Simulation summary

We ran HSE06 hybrid DFT on the AuBa6Pt2 (10-10) surface in P-31m, #162 (20.5 Å film) and found that its density of states within about 0.2 eV of the Fermi energy is 0.639 states/eV per atom. We ran HSE06 hybrid DFT on Co substituting for Cu in Ba2CuO4 in I4/mmm (1 in 5) and found that its spin polarization around the Fermi energy is -42.13 %, its net spin magnetization integrated over the cell is 5 Bohr magnetons and its largest atomic spin magnetic moment is 1.924 Bohr magnetons. When Al6N5P in R3, #146 is calculated with B1WC, the energy at which optical absorption first reaches 10 per micrometre is 5.006 eV, the R(589 nm) is 15.13 %, the refractive index at 589 nm is 2.273, the absorption index k at 589 nm is 0.000, the refractive index at 193 nm is 2.825 and the absorption index k at 193 nm is 0.855. We ran r2SCAN meta-GGA on ordered CsRb0.5KLi0.5Bi in R3m, #160 and found that its GH is 5.89 GPa, its aggregate Young's modulus Y (VRH) is 15.10 GPa, its energy relative to the composition-weighted average of Rb3K2LiBi2 and Cs3K2LiBi2 in their R-3m forms is -0.836 meV/atom, its Poisson's ratio from the Hill-averaged bulk and shear moduli is 0.281, its longitudinal sound speed in the polycrystalline material is 2.176 km s⁻¹ and its polycrystalline shear wave velocity is 1.201 km s⁻¹. We ran DFT (PBEsol) on FePt3V2 in Cmmm, #65 (remark: not the ground state; without LO-TO splitting) and found that its highest optical phonon frequency at Γ is 240 cm⁻¹. When the AgAu2 (001) surface in I4/mmm, #139 (12.3 Å film) is calculated with DFT-LDA (remark: doubtful: the k-mesh, or the interpolation on it, may be too coarse), the density of states within about 0.2 eV of the Fermi energy is 0.306 states/eV per atom. We ran r2SCAN meta-GGA on Al2C3Nb2Ti3 in R-3m, #166 and found that its a is 3.081 Å and its unit cell dimension c is 48.97 Å. When AsCu3S4 in Pmn2_1, #31 is calculated with HSEsol, the density of states within about 0.4 eV of the Fermi energy is 0.014 states/eV per atom.